Relaxed structures from a DFT study of Ga on As's site next to O on As's site in GaAs (F-43m)

They can include metastable forms, forms that only their symmetry keeps from distorting, and reference structures, such as a clean host or a free molecule. Many lattices were held, and may come from another functional. Learned potentials proposed many of the starting structures, and made any amorphous part.

A supercell with the defect (30 As, 33 Ga and 1 O atoms, charge -1), relaxed in r2SCAN:
64
Lattice="0 0 -11.3358 11.3362 0 0 0 -11.3362 0" pbc="T T T"
Ga 2.859 -8.484 -11.305
Ga 5.728 -5.692 -11.325
Ga 0.021 -5.642 -11.315
As 7.179 -9.926 -10.01
As 9.912 -1.318 -10.015
As 1.407 -9.874 -9.929
As 4.288 -7.082 -9.897
As 9.962 -7.098 -9.928
As 1.431 -4.22 -9.904
As 7.106 -4.233 -9.932
As 4.255 -1.393 -9.924
Ga 2.83 -11.314 -8.506
Ga 0.03 -8.484 -8.477
Ga 5.725 -8.516 -8.509
Ga 2.85 -5.661 -8.486
Ga 8.488 -5.679 -8.537
Ga 5.662 -2.846 -8.523
Ga 11.331 -2.771 -8.536
Ga 8.5 -0.001 -8.505
As 4.272 -9.948 -7.063
As 9.937 -9.904 -7.112
As 7.136 -7.089 -7.095
As 4.263 -4.255 -7.073
As 9.94 -4.276 -7.116
As 1.412 -1.392 -7.08
As 7.07 -1.438 -7.12
As 1.439 -7.082 -7.048
Ga 11.3 -11.331 -5.657
Ga 5.662 -5.72 -5.674
Ga 8.485 -2.872 -5.719
Ga 2.812 -2.846 -5.673
Ga 2.827 -8.516 -5.611
Ga 8.503 -8.549 -5.644
Ga 0.01 -5.692 -5.608
Ga 5.741 -0.019 -5.595
Ga 7.045 -9.8 -4.291
As 7.068 -4.274 -4.267
As 9.905 -1.467 -4.267
As 4.216 -1.438 -4.267
As 1.325 -9.926 -4.157
As 4.241 -7.09 -4.2
As 9.934 -7.143 -4.19
As 1.404 -4.233 -4.229
Ga 8.224 -0.108 -3.111
Ga 5.616 -2.871 -2.85
Ga 5.692 -8.549 -2.834
Ga 2.799 -5.679 -2.848
Ga 8.489 -5.691 -2.847
Ga 11.312 -2.827 -2.828
Ga 2.831 -0.001 -2.836
Ga 11.204 -8.605 -2.576
As 4.224 -9.904 -1.399
As 1.408 -7.098 -1.374
As 7.146 -7.143 -1.403
As 4.219 -4.276 -1.395
As 9.917 -4.267 -1.419
As 7.068 -1.467 -1.43
As 1.321 -1.318 -1.424
O 10.213 -9.623 -1.123
Ga 11.218 -11.051 -0.118
Ga 8.76 -8.605 -0.132
Ga 5.678 -11.331 -0.035
Ga 2.799 -2.771 -0.005
Ga 8.508 -2.827 -0.024

A supercell with the defect (30 As, 33 Ga and 1 O atoms, charge -1), relaxed in HSE06:
64
Lattice="0 0 -11.3358 11.3362 0 0 0 -11.3362 0" pbc="T T T"
Ga 2.86 -8.484 -11.303
Ga 5.727 -5.691 -11.325
Ga 0.02 -5.644 -11.315
As 7.178 -9.925 -10.011
As 9.915 -1.316 -10.015
As 1.407 -9.875 -9.929
As 4.288 -7.082 -9.896
As 9.963 -7.099 -9.927
As 1.431 -4.222 -9.905
As 7.105 -4.231 -9.933
As 4.255 -1.394 -9.925
Ga 2.828 -11.317 -8.508
Ga 0.033 -8.484 -8.476
Ga 5.724 -8.518 -8.507
Ga 2.85 -5.663 -8.486
Ga 8.488 -5.677 -8.54
Ga 5.663 -2.845 -8.523
Ga 11.331 -2.773 -8.538
Ga 8.5 -0.002 -8.504
As 4.268 -9.95 -7.068
As 9.939 -9.905 -7.114
As 7.135 -7.086 -7.098
As 4.262 -4.254 -7.074
As 9.941 -4.278 -7.118
As 1.41 -1.394 -7.081
As 7.07 -1.44 -7.12
As 1.44 -7.082 -7.048
Ga 11.3 -11.333 -5.658
Ga 5.663 -5.718 -5.673
Ga 8.487 -2.875 -5.72
Ga 2.813 -2.845 -5.673
Ga 2.829 -8.518 -5.612
Ga 8.513 -8.54 -5.649
Ga 0.011 -5.691 -5.609
Ga 5.738 -0.02 -5.598
Ga 7.039 -9.784 -4.297
As 7.07 -4.274 -4.266
As 9.909 -1.472 -4.27
As 4.215 -1.44 -4.266
As 1.325 -9.925 -4.158
As 4.238 -7.086 -4.201
As 9.94 -7.141 -4.186
As 1.402 -4.231 -4.231
Ga 8.212 -0.117 -3.124
Ga 5.687 -8.54 -2.823
Ga 2.796 -5.677 -2.848
Ga 8.49 -5.692 -2.846
Ga 5.616 -2.875 -2.848
Ga 11.314 -2.828 -2.825
Ga 2.832 -0.002 -2.836
Ga 11.206 -8.607 -2.573
As 4.222 -9.905 -1.397
As 1.408 -7.099 -1.373
As 7.15 -7.141 -1.396
As 4.217 -4.278 -1.394
As 9.917 -4.267 -1.418
As 7.066 -1.472 -1.427
As 1.32 -1.316 -1.421
O 10.22 -9.619 -1.116
Ga 11.218 -11.047 -0.119
Ga 8.763 -8.607 -0.13
Ga 5.678 -11.333 -0.036
Ga 2.797 -2.773 -0.005
Ga 8.511 -2.828 -0.022

A supercell with the defect (30 As, 33 Ga and 1 O atoms, charge -1), relaxed in PBEsol:
64
Lattice="0 0 -11.3358 11.3362 0 0 0 -11.3362 0" pbc="T T T"
Ga 2.86 -8.484 -11.301
Ga 5.728 -5.69 -11.323
Ga 0.021 -5.643 -11.314
As 7.177 -9.926 -10.013
As 9.915 -1.314 -10.019
As 1.408 -9.874 -9.927
As 4.292 -7.084 -9.893
As 9.962 -7.1 -9.927
As 1.433 -4.223 -9.903
As 7.107 -4.227 -9.935
As 4.255 -1.393 -9.923
Ga 2.833 -11.314 -8.503
Ga 0.034 -8.483 -8.475
Ga 5.728 -8.521 -8.505
Ga 2.851 -5.666 -8.485
Ga 8.486 -5.677 -8.542
Ga 5.661 -2.847 -8.522
Ga 11.332 -2.771 -8.54
Ga 8.5 -0.002 -8.507
As 4.281 -9.954 -7.054
As 9.938 -9.906 -7.114
As 7.139 -7.09 -7.094
As 4.265 -4.259 -7.071
As 9.942 -4.278 -7.12
As 1.413 -1.393 -7.081
As 7.071 -1.439 -7.12
As 1.442 -7.084 -7.043
Ga 8.514 -8.544 -5.65
Ga 5.665 -5.722 -5.671
Ga 8.49 -2.874 -5.719
Ga 2.813 -2.847 -5.675
Ga 11.3 0 -5.658
Ga 2.831 -8.521 -5.608
Ga 0.013 -5.69 -5.608
Ga 5.75 -0.03 -5.585
Ga 7.033 -9.772 -4.303
As 7.069 -4.273 -4.267
As 9.899 -1.462 -4.266
As 4.216 -1.439 -4.265
As 1.323 -9.926 -4.159
As 4.241 -7.09 -4.197
As 9.938 -7.144 -4.192
As 1.401 -4.227 -4.228
Ga 8.212 -0.089 -3.125
Ga 2.794 -5.677 -2.85
Ga 5.686 -8.544 -2.822
Ga 8.488 -5.694 -2.848
Ga 5.617 -2.874 -2.846
Ga 11.308 -2.823 -2.826
Ga 2.829 -0.002 -2.836
Ga 11.201 -8.611 -2.572
As 4.222 -9.906 -1.398
As 1.409 -7.1 -1.374
As 7.144 -7.144 -1.398
As 4.216 -4.278 -1.394
As 9.916 -4.27 -1.42
As 7.07 -1.462 -1.438
As 1.317 -1.314 -1.421
O 10.203 -9.632 -1.133
Ga 11.213 -11.043 -0.123
Ga 8.764 -8.611 -0.135
Ga 2.796 -2.771 -0.004
Ga 8.509 -2.823 -0.028
Ga 5.678 0 -0.036

A supercell with the defect (30 As, 33 Ga and 1 O atoms, charge -1), relaxed in RPBE:
64
Lattice="0 0 -11.3358 11.3362 0 0 0 -11.3362 0" pbc="T T T"
Ga 2.855 -8.485 -11.305
Ga 5.723 -5.689 -11.32
Ga 0.018 -5.65 -11.318
As 7.172 -9.926 -10.007
As 9.915 -1.325 -10.013
As 1.4 -9.884 -9.936
As 4.289 -7.089 -9.893
As 9.953 -7.109 -9.936
As 1.431 -4.229 -9.905
As 7.102 -4.222 -9.936
As 4.252 -1.393 -9.92
Ga 2.832 -11.308 -8.502
Ga 0.03 -8.486 -8.481
Ga 5.726 -8.523 -8.501
Ga 2.849 -5.669 -8.487
Ga 8.487 -5.672 -8.549
Ga 5.656 -2.846 -8.518
Ga 11.332 -2.775 -8.539
Ga 8.5 -0.003 -8.503
As 9.943 -9.911 -7.113
As 7.14 -7.084 -7.099
As 4.266 -4.265 -7.07
As 9.944 -4.277 -7.117
As 1.415 -1.394 -7.083
As 7.073 -1.441 -7.116
As 4.288 -9.957 -7.047
As 1.442 -7.089 -7.047
Ga 8.52 -8.536 -5.659
Ga 5.668 -5.723 -5.668
Ga 8.497 -2.864 -5.709
Ga 2.818 -2.846 -5.679
Ga 11.304 -0.005 -5.655
Ga 2.835 -8.523 -5.61
Ga 0.016 -5.689 -5.614
Ga 5.766 -0.031 -5.57
Ga 7.037 -9.754 -4.299
As 7.07 -4.267 -4.266
As 4.22 -1.441 -4.263
As 1.328 -9.926 -4.164
As 4.237 -7.084 -4.196
As 9.94 -7.139 -4.197
As 1.4 -4.222 -4.234
As 9.897 -1.444 -4.248
Ga 8.274 -0.009 -3.061
Ga 8.486 -5.693 -2.85
Ga 5.677 -8.536 -2.816
Ga 2.787 -5.672 -2.849
Ga 5.627 -2.864 -2.839
Ga 11.306 -2.824 -2.828
Ga 2.833 -0.003 -2.836
Ga 11.194 -8.618 -2.598
As 4.223 -9.911 -1.393
As 1.4 -7.109 -1.383
As 7.139 -7.139 -1.396
As 4.218 -4.277 -1.391
As 9.915 -4.273 -1.421
As 7.087 -1.444 -1.438
As 1.323 -1.325 -1.421
O 10.156 -9.685 -1.18
Ga 11.207 -11.071 -0.13
Ga 8.738 -8.618 -0.142
Ga 2.797 -2.774 -0.003
Ga 8.508 -2.824 -0.03
Ga 5.68 -0.005 -0.031
